At the r2SCAN+rVV10 level, a ζ-Fe2N-type V2C(110)/cubic TiCoSb(110) junction (remark: this method failed a lab check: work of separation) shows a work of separation (WoS) of 3.92 J/m2.
According to r2SCAN+rVV10, Fm-3m YSe(100) on P21/c SrBiO3(10-1) has a shortest interatomic distance across the interface of 1.99 Å and an interface dipole (ID) of -0.73 eV.
According to r2SCAN with HSE06 band edges, Os on N-terminated diamond(001) (remark: this method failed its lab check) has an electron Schottky barrier of 2.84 eV and a hole Schottky barrier of 2.45 eV.
According to r2SCAN+rVV10, Cu(001) bonded to Sr-terminated SrZrO3(101) has an interfacial separation of 2.30 Å.
At the r2SCAN+rVV10 level, a face-centered cubic Pt(111)/tetragonal TeO2(101) junction shows a shortest interatomic distance across the interface of 2.09 Å and an interface dipole (ID) of 0.93 eV.
At the r2SCAN+rVV10 level, a tetragonal Nb3Si(120)/cubic Si(100) junction shows a shortest interatomic distance across the interface of 2.45 Å and an interface dipole (ID) of -0.33 eV.
At the r²SCAN level, Ge in place of Ga at the interface of Al(001) on GaAs(001), ending in As (1.56×10¹⁴ per cm²) (remark: the Fermi level reaches a band edge; an idealized interface; this method failed its lab check on Si and Ge) shows a change in electron barrier height upon doping of -0.43 eV.
At the r2SCAN+rVV10 level, a cubic TaN(100)/zircon-type HfSiO4(110) junction (remark: this method failed a lab check: work of separation) shows a work of separation (WoS) of 1.48 J/m2.
According to r2SCAN+rVV10 with HSE06 band edges, P63mc CdS(11-20) on Pnnm OsSb2(010) has a hole barrier from the film into the substrate of -1.14 eV and an electron barrier from the substrate into the film of 0.17 eV.
At the r2SCAN+rVV10 level, the Pd(111)/single-layer WSi2N4 contact shows a work of separation without relaxation of 0.637 J/m2, an interfacial spacing of 2.764 Å, a WF of the contact of 5.301 eV and an E_vac(with sheet) − E_vac(without sheet) of -1.125 eV.
According to r2SCAN+rVV10 with HSE06 band edges, a cubic SiGe(110)/cubic CdTe(110) junction has a hole barrier from the film into the substrate of 1.25 eV and an electron barrier from the substrate into the film of 0.97 eV.
At the HSE06 level, a chalcopyrite MgGeP2(101)/tetragonal AgAlSe2(101) junction, lattice match 3 (remark: this method missed its lab check) shows a hole barrier from the film into the substrate of 0.31 eV and an electron barrier from the substrate into the film of 0.08 eV.
According to r2SCAN with HSE06 band edges, TiSi2 on Si(001), with segregated Au (remark: this method failed its lab check) has an electron Schottky barrier of 0.58 eV and a hole Schottky barrier of 0.54 eV.
At the r2SCAN+rVV10 level, a tetragonal YSi2(001)/orthorhombic Sr3As4(110) junction shows a shortest interatomic distance across the interface of 2.34 Å and an interface dipole (ID) of 1.15 eV.
At the r2SCAN+rVV10 level, the CoSi2(111)/single-layer α-In2Se3 (tetrahedral In down) contact shows a work of separation without relaxation of 0.313 J/m2, an interfacial spacing of 3.113 Å, a WF of the contact of 5.086 eV and an E_vac(with sheet) − E_vac(without sheet) of 0.907 eV.
At the HSE06 + spin-orbit coupling level, the GaSb0.125As0.875/AlSb0.125As0.875 heterojunction on AlSb0.125As0.875(001) shows an electron barrier from the first layer into the second layer of 0.269 eV, a hole barrier from the first layer into the second layer of 0.519 eV, a theoretical Eg(first layer) of 0.956 eV and a theoretical Eg(second layer) of 1.745 eV.
According to r2SCAN+rVV10 with HSE06 band edges, a tetragonal AgYTe2(100)/orthorhombic RbO(011) junction has a hole barrier from the film into the substrate of -0.50 eV and an electron barrier from the substrate into the film of -2.56 eV.
At the r2SCAN+rVV10 level, a C49 ZrSi2(010)/3C-Ag(100) junction shows a work of separation (WoS) of 2.28 J/m2, a shortest interatomic distance across the interface of 2.50 Å and a work function difference (film minus the substrate) of -0.05 eV.
According to r2SCAN with HSE06 band edges, Ca2In on α-Ga2O3(11-20) (remark: this method failed its lab check) has an electron Schottky barrier of 0.75 eV and a hole Schottky barrier of 3.88 eV.
At the r2SCAN+rVV10 with HSE06 band edges level, I4/mcm Mo5Si3(110) on P3121 GeO2(10-11) (remark: this method failed a lab check: a barrier's change between two metals on one substrate) shows an electron Schottky barrier of 0.44 eV and a hole Schottky barrier of 4.99 eV.
At the r²SCAN level, a Sr contact to c-BN(110) shows a specific interfacial energy of 2.78 J/m2.
At the r2SCAN with HSE06 band edges level, a PdSn4 contact to ZnTe(001) (remark: this method failed its lab check) shows an electron Schottky barrier of 1.21 eV and a hole Schottky barrier of 0.75 eV.
At the r2SCAN+rVV10 level, Pnma NiGe(011) on P42/mnm IrO2(101) shows a work of separation (WoS) of 1.78 J/m2, a shortest interatomic distance across the interface of 1.80 Å and a work function difference (film minus the substrate) of -0.62 eV.
At the r²SCAN level, ScAg4 on ZnO(000-1) shows a specific interfacial energy of -1.57 J/m2.